Computed values

| Crystal | Space group | System | Theory | Remark | Result |
|---|---|---|---|---|---|
| perovskite (SrTiO3)_4 containing 3 substitutional Ba at Sr positions | - | lowest arrangement found, (111) film at 0% biaxial strain, space group Pm, pseudocubic axes a ≤ b ≤ c, single domain at 0 K and fixed strain | LDA | the same calculation in r2SCAN+rVV10 missed its lab check; for one orientation of the dopants; the cell is polar, so this may be a frozen ferroelectric's response; omits the quantum motion that keeps real SrTiO3 non-polar | mean static relative permittivity 136; zero-frequency dielectric constant for E ⊥ film plane 157; static dielectric tensor component ε_aa 166; static permittivity ε_b 121; ε_c(0) 121 |
| electron ionization of gaseous WCl with loss of a neutral chlorine atom to leave W⁺ + 2e⁻ | - | - | PBE0-D3(BJ)//ωB97X-D3(BJ) | not checked against measurements; includes a large, rough spin-orbit shift | 0 K thermochemical limit for the reaction 12.00 eV |
| amorphous oxide with a metal composition of In:Ga:Zn = 2:1:2 | - | O atom (bonded to 3 In and 1 Ga at 1.82 to 2.31 Å), defect-free, quenched sample 3 | HSE06 on r2SCAN geometries | such values missed their lab check; a learned potential made the glass | ¹⁷O quadrupolar coupling constant C_Q -2.41 MHz |
| cleavage of chlorine from surface-bound SiClN(CH3)2, with SiN(CH3)2 and Cl both staying adsorbed, on NiSi2(111) terminated by silicon | - | - | rev-vdW-DF2 | - | TS Si···Cl distance (bond cleavage) 2.38 angstrom; TS imaginary mode frequency with a frozen slab (absolute value) 87 cm^-1; net Bader charge of the adsorbate at the transition state -0.17 e; zero-point vibrational energy correction to the forward reaction barrier -0.05 eV |
| amorphous SiO2 with 4.1 OH/nm² | - | reaction O-H* + HfCp(NMe2)3 → O-Hf(C5H5)(NMe2)2* + HNMe2 (HfCp(NMe2)3 = (cyclopentadienyl)tris(dimethylamido)hafnium) at a full inhibitor layer of butanoic acid (bound by nPrCOOH + OH* → C4H7O2* + H2O; 3.4 per nm²), less one molecule per cell,, 1.45 nm² cell | ωB97M-V//r2SCAN+rVV10 | not checked against measurements; one patch of a glass that a learned potential made; the separated products may be too high; the slab has a lower form | ΔE, separated reactants → separated products -1.84 eV |
| one In atom on suspended single-layer 1T-ZrS2 with a closest-spaced pair of V_S, one per face | - | at the transition state for passing through | r2SCAN+rVV10 | - | vertical distance from the sheet midplane 1.33 angstrom; In Bader charge 0.00 e; m_Hirshfeld(In) 0.00 μ_B; net spin moment 1 μ_B; nearest-neighbor In–Zr distance 2.99 angstrom; E_def(sheet) 1.92 eV |
| fivefold-coordinated site on GaF3(01-12) | - | reaction GaCl* + F* + SiCl4(g) → GaCl2* + SiFCl3(g) at a top Ga atom (originally bonded to 5 F), 2.01 nm² cell | r2SCAN+rVV10 | not checked against measurements; a state may be metastable | reaction energy of the ligand's uptake -0.30 eV |
| single Cu atom on freestanding monolayer 1H-MoSe2 with one Mo and its six coordinating Se atoms removed | - | - | r2SCAN+rVV10 | this method missed its lab check; the empty opening is metastable | E_b at the lowest-energy site, relative to the free atom (positive = bound) 4.45 eV; E_f at the lowest-energy site (μ_Cu = bulk Cu) -0.31 eV; most favorable site energy, adatom on the perfect sheet as reference -2.83 eV |
| the reaction SiCl3* → SiCl2* + Cl* on Ni/Si-terminated NiSi(010) (axes b < a < c) | - | - | optB88-vdW//rev-vdW-DF2 | not checked against measurements | reaction energy with each species adsorbed separately -0.66 eV |
| AsH⁻ formation by electron attachment to gas-phase AsHBr with loss of a neutral bromine atom | - | - | r2SCAN-D4//ωB97X-D3(BJ) | not checked against measurements | 0 K thermochemical limit for the reaction 1.66 eV |
| dissociative attachment process e + OsI3 → I⁻ + OsI2 in the gas phase | - | - | CCSD(T)//ωB97X-D3(BJ) | not checked against measurements | 0 K thermochemical limit for the reaction -0.91 eV |
| rutile stannic oxide | No. 136 | carbon-for-oxygen substitution (CO), charge +2, atom: Sn with 3 O at 2.02 to 2.32 Å and 1 C at 2.10 Å, 1.2 Å from the defect | PBEsol ΔSCF on r2SCAN geometries | such values missed their lab check, which had only other elements | ΔE_B(Sn 3d) relative to the perfect crystal 0.21 eV |
| isolated neutral Cl–La diatomic system | - | lowest electronic state found, relative to the separate atoms | scalar-relativistic Hartree-Fock | not checked against measurements | interaction potential at an internuclear distance of 0.6 Å 957.7 eV; interaction potential at an internuclear distance of 0.7 Å 580.7 eV; interaction potential at an internuclear distance of 0.8 Å 378.7 eV; interaction potential at an internuclear distance of 0.9 Å 257.4 eV; interaction potential at an internuclear distance of 1 Å 177.4 eV; interaction potential at an internuclear distance of 1.1 Å 122.1 eV |
| clean (100) surface of tungsten | - | one impact of a neutral 15 eV He atom, incident along the normal, on a line that passes 0.93 Å from W at the top and 1.44 Å from W 1.5 Å below the top, slab at 0 K | r2SCAN molecular dynamics | not checked against measurements; one trajectory, not a mean | number of target bonds broken and not re-formed 0.00 |
| P-doped silica glass (PSG, atomic P/Si = 1/8, Si32P4O74 supercell) | - | reaction P-O + H2 → P-H + H-O of one molecule with one P-O bond, mean over 3 typical bonds | PBE0-D3(BJ) on r2SCAN+rVV10 geometries | the same calculation in r2SCAN+rVV10 missed its lab check on reaction energies; the glass is a bond-switching model | E(product) − E(empty glass) − E(free molecule) 0.43 eV |
| amorphous InGaZnO4 | - | Ga atom (with a share of the trapped electrons; neighbours O at 1.89, 1.90 and 1.91 Å; nearest metal Zn at 2.56 Å; 1.7 Å from the defect) at an O vacancy (charge 0; the missing O was bonded to 1 In, 1 Ga and 1 Zn; nearest metals Ga at 1.7 Å, Zn at 1.8 Å, In at 2.4 Å, Zn at 3.2 Å and In at 3.4 Å) | r²SCAN | such values missed their lab check; a learned potential made the glass; the sign means little, as η is near 1 | ⁷¹Ga quadrupole coupling C_Q (eQV_zz/h) 17.2 MHz; electric-field-gradient (EFG) asymmetry η 0.84 |
| Al3Ir | P63/mmc | averaged over orientations, single crystal with fully diffuse surfaces | r2SCAN + a Boltzmann size-effect model | not checked against measurements; its bulk resistivity comes from a calculation that missed its lab check; the lattice has imaginary phonons at 295 K in one or more functionals | ρ(295 K) of a square wire, w = h = 5 nm 105 μΩ cm; ρ(295 K) of a square wire, w = h = 10 nm 68.1 μΩ cm; ρ(295 K) of a square wire, w = h = 20 nm 47.9 μΩ cm; ρ(295 K) of a square wire, w = h = 50 nm 34.8 μΩ cm |
| gaseous ReF⁺ | - | sextet, cation of: rhenium monofluoride | ωB97X-D3(BJ) | - | Re partial atomic charge (Hirshfeld) 1.11 e; F partial atomic charge (Hirshfeld) -0.11 e; net Hirshfeld spin population at the Re site 4.79; net Hirshfeld spin population at the F site 0.21 |
| dissociation of (CH3)3CNH2* into CH3C(CH3)CH3* and NH2* on Mo/N-terminated β-Mo2N(001) | - | - | rev-vdW-DF2 | not checked against measurements | reaction energy with each species adsorbed separately -0.30 eV |
| aqueous half-reaction [Co(HO2)(H2O)5]²⁺ + e⁻ ⇌ [Co(HO2)(H2O)5]⁺ | - | ligand, in any protonation state: peroxide | LC-ωPBE-D3(BJ)/SMD//B3LYP-D4 with no outer waters and a literature proton hydration energy | the same calculation in ωB97M-V/SMD missed its lab check; the method's mean absolute error on like measurements is 0.44 V; a ligand is largely a radical, so the oxidation state is only formal | standard reduction potential E° versus the standard hydrogen electrode 0.92 V |
| Ru(C2H4)Cp(CO)2 adsorbed on Ru(10-11) | - | - | rev-vdW-DF2 | this method missed its lab check; a ligand is bound by another atom than usual; some starts fell apart, so it may be short-lived | E_form using solid Ru and CH4, H2O and H2 gases as references 6.58 eV |
| Al(C2H5)3F* dissociation to Al(C2H5)3* + F* on the RhAl(110) surface exposing both Al and Rh | - | - | r2SCAN+rVV10//rev-vdW-DF2 | this method puts whole depositions too far uphill; a bond is so stretched that an adsorbate may be little more than its pieces | reaction energy with each species adsorbed separately 0.75 eV |
| the aqueous cleavage of the Si-O bond of Si(OH)3-OH by two HF | - | 3 further explicit waters, etchant at 1 mol/L, its parts already together, associative path | ωB97M-V/SMD//B3LYP-D4 | this method missed its lab check | G_rel of the reactant complex (RC) at 25 °C, with the infinitely separated reactants set to zero 26.0 kJ/mol; Gibbs energy of activation for TS1 measured from the separated reactants (Si-F formation and H transfer, 25 °C) 55.6 kJ/mol; ΔG of the first intermediate (adduct) vs. separated reactants at 25 °C 34.0 kJ/mol; ΔG(TS2, 3 H transfers) vs. separated reactants at 25 °C 38.1 kJ/mol; relative Gibbs energy of the adduct INT2 (25 °C, separated reactants as zero) 19.8 kJ/mol; Gibbs free energy of TS3 (Si-O bond cleavage) relative to the separated reactants at 25 °C 26.1 kJ/mol |
| gaseous RuOF | - | name: fluorooxoruthenium | ωB97X-D3(BJ) | a ground state's spin is unsure | E_ZPE 0.119 eV |